DFT-PBEsol predicts that CoPt2Ni9 (space group P-3m1) (+1% biaxial strain in the (0001) plane) has a strain normal to the (0001) plane of -0.662 %.
DFT-PBEsol predicts that NiBaO3 (space group P6_3mc) (+1.5% equibiaxial strain in (0001)) has a strain normal to the (0001) plane of -0.369 %.
DFT-HSE06 gives Zn4CdS2Se3 (space group R3m) (-2.4% equibiaxial strain in (0001)) a strain normal to the (0001) plane of 1.635 %.
DFT-r2SCAN gives In2Pd2AgAu (space group P3m1) (+1% equibiaxial strain in (0001)) a strain normal to the (0001) plane of -0.743 %.
DFT-r2SCAN gives CrW2TiN4 (space group P3m1) (-1.2% equibiaxial strain in (0001)) a strain normal to the (0001) plane of 0.532 %.
DFT-r2SCAN predicts that Mo2Ti2WC5 (space group R3m) (-2.4% equibiaxial strain in (0001)) has a strain normal to the (0001) plane of 2.021 %.
HSE06+D3 predicts that Bi3SbS2Te4 (space group R3m) (-3.6% biaxial strain in the (0001) plane) has a strain normal to the (0001) plane of 3.693 %.
r2SCAN+D3(BJ) gives Pt3SnTe8 (space group P-3m1) (+1% equibiaxial strain in (0001)) a strain normal to the (0001) plane of -1.198 %.
HSE06+D3 gives Ga4Al4Se7S (space group P3m1) (+4.5% biaxial strain in the (0001) plane) a strain normal to the (0001) plane of -2.480 %.
DFT-r2SCAN gives Ir6WTa (space group P-6m2) (-1% equibiaxial strain in (0001)) a strain normal to the (0001) plane of 0.634 %.
DFT-HSE06 gives Zn3Cd2S2Te3 (space group R3m) (-1% equibiaxial strain in (0001)) a strain normal to the (0001) plane of 0.687 %.
DFT-PBEsol predicts that Zn3Pt2Ce (space group P6/mmm) (-1% equibiaxial strain in (0001)) has a strain normal to the (0001) plane of 0.965 %.
DFT-r2SCAN gives Nb2Ti3V4 (space group P-3m1) (+1% biaxial strain in the (0001) plane) a strain normal to the (0001) plane of -1.141 %.
r2SCAN+rVV10 predicts that ZrNb3Se8 (space group R-3m) (-1.2% biaxial strain in the (0001) plane) has a strain normal to the (0001) plane of 0.535 %.
DFT-r2SCAN predicts that SnGe3Si10 (space group R3m) (-1% equibiaxial strain in (0001)) has a strain normal to the (0001) plane of 0.429 %.
DFT-r2SCAN gives BiIn2Cu (space group R3m) (+2.4% equibiaxial strain in (0001)) a strain normal to the (0001) plane of -2.655 %.
DFT-r2SCAN gives ordered Ta0.5Nb0.5Mo6 (space group R-3) (+0.75% equibiaxial strain in (0001)) a strain normal to the (0001) plane of -0.735 %.
DFT-r2SCAN predicts that MoLi2F6 (space group P312) (-1.5% equibiaxial strain in (0001)) has a strain normal to the (0001) plane of 2.071 %.
DFT-r2SCAN predicts that CdHgSTe (space group R3m) (+1% equibiaxial strain in (0001)) has a strain normal to the (0001) plane of -0.800 %.
DFT-HSE06 gives Cd5SSeTe3 (space group R3m) (+4.5% equibiaxial strain in (0001)) a strain normal to the (0001) plane of -3.349 %.
DFT-r2SCAN gives Ga2Al2N3P (space group R3m) (-0.5% biaxial strain in the (0001) plane) a strain normal to the (0001) plane of 0.205 %.
r2SCAN+D3(BJ) predicts that AlGa7Te3Se5 (space group P3m1) (-1.5% equibiaxial strain in (0001)) has a strain normal to the (0001) plane of 0.914 %.
DFT-r2SCAN gives Ag2YbLiSb2 (space group P-3m1) (-1.5% equibiaxial strain in (0001)) a strain normal to the (0001) plane of 1.450 %.
DFT-r2SCAN predicts that Zr3HfY4O14 (space group R-3m) (-3% equibiaxial strain in (0001)) has a strain normal to the (0001) plane of 2.361 %.